Calculated properties

Formula	System	Theory	Remark	Result
bare TiN(100)	tricarbonyl(trimethylenemethane)ruthenium adsorbed on a full inhibitor layer of benzenethiol (bound by PhSH → C6H5S* + ½ H2; 2.8 per nm²), less one molecule per cell,, 1.78 nm² cell, gas at 10 Pa	transition-state theory on rev-vdW-DF2//r2SCAN+rVV10	not checked against measurements; its electronic state is in doubt; with estimated vibrations	log₁₀ of the equilibrium fractional surface coverage of the undissociated molecule at 250 °C, reactions excluded -6.7
amorphous HfO2 surface bearing 6.7 OH groups per nm²	ethanol adsorbed, 10 Pa gas pressure, 1.19 nm² cell	transition-state theory on r2SCAN+rVV10	not checked against measurements; one patch of a glass that a learned potential made	log₁₀ of the equilibrium fractional surface coverage of the undissociated molecule at 250 °C, reactions excluded -2.4
amorphous Al2O3 with 7.2 OH per nm²	dicarbonyl(methylcyclopentadienyl)(nitrosyl)molybdenum adsorbed on a full inhibitor layer of acetylacetone (enol) (bound by Hacac + OH* → C5H7O2* + H2O; 3.6 per nm²), less one molecule per cell,, 1.11 nm² cell, gas at 10 Pa	transition-state theory on ωB97M-V//r2SCAN+rVV10	not checked against measurements; one patch of a glass that a learned potential made; the slab has a lower form; with estimated vibrations	log₁₀ of the equilibrium fractional surface coverage of the undissociated molecule at 250 °C, reactions excluded -7.7
model SiOCH: methylated a-SiO2, 2.8 Si-CH3 nm⁻², 1.4 OH nm⁻²	(1-ethyl-1,4-cyclohexadiene)(ethylbenzene)ruthenium adsorbed on a full inhibitor layer of (dimethylamino)trimethylsilane (bound by SiMe3(NMe2) + H* → SiC3H9* + C2H7N; 0.7 per nm²), 10 Pa gas pressure, 1.45 nm² cell	transition-state theory on HSE06-D3(BJ)//r2SCAN+rVV10	not checked against measurements; crowded by its periodic images; one patch of a glass that a learned potential made; the slab may have a lower form; with estimated vibrations	log₁₀ of the equilibrium fractional surface coverage of the undissociated molecule at 250 °C, reactions excluded -7.2
non-crystalline Si3N4 with 4.3 surface NH2 and 4.3 surface NH per square nanometer	H2O adsorbed on a full inhibitor layer of acetylacetone (enol) (bound by Hacac + NH2* → C5H7O2* + NH3; 3.4 per nm²), 10 Pa gas pressure, 1.16 nm² cell	transition-state theory on rev-vdW-DF2//r2SCAN+rVV10	r2SCAN+rVV10 missed its lab check on layers' densities and losses; one patch of a glass that a learned potential made; the slab has a lower form	log₁₀ of the equilibrium fractional surface coverage of the undissociated molecule at 250 °C, reactions excluded -8.3
clean W(110) surface	Mo(CO)6 adsorbed on a full inhibitor layer of octylphosphonic acid (bound by OctPO3H2 → PC8H18O3* + ½ H2; 5.4 per nm²), 10 Pa gas pressure, 1.48 nm² cell	transition-state theory on rev-vdW-DF2//r2SCAN+rVV10	not checked against measurements; with estimated vibrations	log₁₀ of the equilibrium fractional surface coverage of the undissociated molecule at 250 °C, reactions excluded -8.8
clean Ru(0001) surface	tricarbonyl(trimethylenemethane)ruthenium adsorbed on a full inhibitor layer of 2,2,6,6-tetramethyl-3,5-heptanedione (enol) (bound by Hthd → C11H19O2* + ½ H2; 1.9 per nm²), 10 Pa gas pressure, 1.57 nm² cell	transition-state theory on optB88-vdW//r2SCAN+rVV10	not checked against measurements; the adsorbed precursor has a lower state, perhaps behind a barrier; with estimated vibrations	log₁₀ of the equilibrium fractional surface coverage of the undissociated molecule at 250 °C, reactions excluded -7.4
clean Mo(110) surface	MoCl5 adsorbed on a full inhibitor layer of 3-hexyne (bound by hexyne → C6H9* + ½ H2; 3.3 per nm²), less one molecule per cell,, 10 Pa gas pressure, 1.54 nm² cell	transition-state theory on rev-vdW-DF2//r2SCAN+rVV10	not checked against measurements; with estimated vibrations	log₁₀ of the equilibrium fractional surface coverage of the undissociated molecule at 400 °C, reactions excluded 0.0
m-ZrO2(-111) hydroxylated with 4.5 bridging OH nm⁻²	Hf(NO3)4 adsorbed, 10 Pa gas pressure, 1.33 nm² cell	transition-state theory on optB88-vdW//r2SCAN+rVV10	not checked against measurements; includes a rearrangement of the surface; the adsorbed molecule has a nearly broken bond	log₁₀ of the equilibrium fractional surface coverage of the undissociated molecule at 250 °C, reactions excluded 0.0
clean Cu(111) surface	tricarbonyl(trimethylenemethane)ruthenium adsorbed on a full inhibitor layer of benzotriazole (bound by benzotriazole → C6H4N3* + ½ H2; 4.7 per nm²), 10 Pa gas pressure, 1.48 nm² cell	transition-state theory on optB88-vdW//r2SCAN+rVV10	not checked against measurements; with estimated vibrations	log₁₀ of the equilibrium fractional surface coverage of the undissociated molecule at 250 °C, reactions excluded -9.1